* BaPbSSe (R3m), neutral Pb vacancy, 28-atom cell, from the pure elements: LAK (remark: doubtful: it includes the strain energy of another functional's geometry) ΔE<sub>f</sub> 3.98 eV
* PtBiTe (P2<sub>1</sub>3, no. 198), neutral Bi on the Pt site (BiPt), 24-atom cell, μ<sub>i</sub> = μ<sub>i</sub>(pure element): r²SCAN ΔE<sub>f</sub> 2.23 eV
* Ni<sub>4</sub>Mn<sub>3</sub>Al (Im-3m, no. 229), neutral Mn on the Ni site (MnNi), 32-atom cell, μ<sub>i</sub> = μ<sub>i</sub>(pure element): GGA-PBEsol (remark: doubtful) ΔE<sub>f</sub> 0.52 eV
* WMoGeSi<sub>3</sub> (P2<sub>1</sub>/m, no. 11), neutral Si on the W site (SiW), 24-atom cell, μ<sub>i</sub> = μ<sub>i</sub>(pure element): GGA-PBE ΔE<sub>f</sub> 4.33 eV